BeO in P42/mnm, Be vacancy by r²SCAN with HSE06 band edges → transition level above valence band (-1/-2) 3.42 eV, transition level below conduction band (-1/-2) 5.72 eV
Rb3BiSe3(110) slab in P2_13, terminated by Se over Rb, from the bulk band edges by r²SCAN+rVV10 → ionization energy 5.03 eV
wurtzite gallium nitride in P6_3mc, complex of Li at an interstitial site and a Mg-for-Ga substitution by DFT (r2SCAN) → binding energy (positive if they attract) (Mg_Ga(-1) + Li_i(+1) → Mg_Ga–Li_i(0)) 0.59 eV
Te2SO7 in Pmn21, C on O's site, site 2a at 0 0.36 0.22 by r²SCAN+rVV10 with HSE06 band edges (remark: The perfect crystal gains by a distortion that a defect or a carrier set off in another calculation, so it is probably unstable at 0 K, and these numbers are for the undistorted form) → transition level above valence band (-1/-2) 2.43 eV, transition level below conduction band (-1/-2) 2.02 eV
w-aluminum nitride, complex of interstitial N and an Y-for-Al substitution by DFT (r2SCAN) → binding energy (positive if they attract) (Y_Al(+1) + N_i(+2) → Y_Al–N_i(+3)) 0.22 eV, binding energy (positive if they attract) (Y_Al(0) + N_i(+2) → Y_Al–N_i(+2)) 0.30 eV, binding energy (positive if they attract) (Y_Al(0) + N_i(+1) → Y_Al–N_i(+1)) 0.06 eV, binding energy (positive if they attract) (Y_Al(0) + N_i(0) → Y_Al–N_i(0)) 0.48 eV, binding energy (positive if they attract) (Y_Al(0) + N_i(-1) → Y_Al–N_i(-1)) 0.54 eV, binding energy (positive if they attract) (Y_Al(0) + N_i(-3) → Y_Al–N_i(-3)) 0.93 eV
MgCd4O5 in I-4, neutral Mg vacancy, Mg-rich by DFT (r2SCAN) → unrelaxed formation energy 9.73 eV, change of net moment 2 μB
Pt7Cu in Fm-3m, pair of Cu_Pt and Pt_Cu antisite defects, charge: 0 by DFT (r2SCAN) → energy to exchange two nearby atoms 0.64 eV
diamond-cubic Ge in Fd-3m, B on Ge's site next to Bi on Ge's site by hybrid DFT (HSE06) → binding energy (positive if they attract) (Fermi level at the valence band's top) 0.41 eV, binding energy (positive if they attract) (Fermi level at mid-gap) 0.41 eV, binding energy (positive if they attract) (Fermi level at the conduction band's bottom) 0.41 eV, binding energy (positive if they attract) (between neutral defects) 1.16 eV